DFT results

* amorphous In-Ga-Zn oxide (In:Ga:Zn = 10:1:1), O atom (bonded to 3 In and 1 Zn; 3.13 Å from the defect) at an O vacancy (charge +2; the missing O was bonded to 4 In; nearest metals In at 2.0 Å, In at 2.2 Å, In at 2.3 Å, In at 2.3 Å and Ga at 3.4 Å): LAK on r²SCAN geometries (remark: such values missed their lab check; a learned potential made the glass) ¹⁷O C_Q -1.45 MHz
* a-In–Ga–Zn–O with cation ratio In:Ga:Zn = 4:1:1, O atom (bonded to 2 In and 1 Ga; 3.80 Å from the defect) at an O vacancy holding two H (charge 0; as two H on metals; the missing O was bonded to 3 In; nearest metals In at 2.1 Å, In at 2.2 Å, In at 2.2 Å, In at 3.0 Å and In at 3.4 Å): LAK on r²SCAN geometries (remark: such values missed their lab check; a learned potential made the glass) ¹⁷O C_Q 4.00 MHz
* amorphous oxide of Ga and Zn in the atomic ratio 5:1, O atom (bonded to 2 Ga and 1 Zn; 3.07 Å from the defect) at interstitial H (charge +1; as a hydroxyl; nearest metals Ga at 2.4 Å, Ga at 2.5 Å, Ga at 2.5 Å, Zn at 3.0 Å and Ga at 3.1 Å): LAK on r²SCAN geometries (remark: such values missed their lab check; a learned potential made the glass) ¹⁷O C_Q 4.44 MHz
* amorphous Ga-Zn oxide (Ga:Zn = 1:5), O atom (bonded to 4 Zn; 2.75 Å from the defect) at interstitial H (charge -1; as a hydroxyl; nearest metals Zn at 2.3 Å, Zn at 2.4 Å, Zn at 2.6 Å, Ga at 2.6 Å and Zn at 2.6 Å): HSE06 on r²SCAN geometries (remark: such values missed their lab check; a learned potential made the glass; metals trap two of the electrons, and in HSE06 such forms are almost never as stable as charge +1; includes a lasting rearrangement of the glass) ¹⁷O C_Q -1.68 MHz
* a-In–Ga–Zn–O with cation ratio In:Ga:Zn = 1:4:1, O atom (bonded to 2 Ga and 1 Zn; to 1 In, 2 Ga and 1 Zn without the defect; 1.88 Å from the defect) at interstitial H (charge +1; as a hydroxyl; nearest metals Ga at 2.4 Å, Ga at 2.4 Å, Ga at 2.8 Å, Zn at 2.9 Å and Ga at 3.0 Å): LAK on r²SCAN geometries (remark: such values missed their lab check; a learned potential made the glass; the sign means little, as η is near 1) ¹⁷O C_Q 3.89 MHz
* a-In–Ga–Zn–O with cation ratio In:Ga:Zn = 2:1:1, O atom (bonded to 1 In, 1 Ga and 1 Zn; 2.79 Å from the defect) at an O vacancy with one H 2.1 Å away (charge -1; as H on metal; the missing O was bonded to 2 In and 1 Ga; the metals nearest to the vacant site are Ga at 1.5 Å, In at 1.7 Å, In at 2.3 Å, Ga at 3.8 Å and In at 3.9 Å): HSE06 on r²SCAN geometries (remark: such values missed their lab check; a learned potential made the glass; metals trap two of the electrons, and in HSE06 such forms are almost never as stable as charge +1) ¹⁷O C_Q 5.08 MHz
* amorphous oxide of In and Ga in the atomic ratio 2:1, O atom (neighbours Ga at 2.00 Å (which has 4 O), Ga at 2.01 Å (6 O), In at 2.18 Å (5 O), In at 2.22 Å (5 O); 2.34 Å from the defect) at interstitial H (charge -1; as H on metal; nearest metals Ga at 1.8 Å, In at 1.9 Å, Ga at 2.5 Å, Ga at 2.9 Å and Ga at 3.1 Å): HSE06 on r²SCAN geometries (remark: such values missed their lab check; a learned potential made the glass; usually not the lowest form at this charge) ¹⁷O C_Q 1.96 MHz, quadrupolar asymmetry 0.58
* amorphous oxide of In and Zn in the atomic ratio 1:5, O atom (bonded to 2 In and 1 Zn at 1.92 to 2.14 Å), defect-free quenched configuration #6: HSE06 on r²SCAN geometries (remark: such values missed their lab check; a learned potential made the glass; the sign means little, as η is near 1) ¹⁷O C_Q 3.58 MHz